Calculated properties

According to DFT-PBEsol, Ag [Fm-3m] has a bulk modulus of 120 GPa. In experiments on it, the bulk modulus is 104 GPa (fcc).
According to DFT (LDA), hexagonal WMoO4 [P-6m2] (remark: without LO-TO splitting) has a top optical phonon of 747 cm-1.
According to DFT-PBE, Cs2ClBr [R-3m] has a volume of 48.2 Å³/atom.
At the DFT-PBE level, TiSnSe4 [Imma] shows a density of states within about 0.4 eV of the Fermi level of 0.392 states/eV per atom.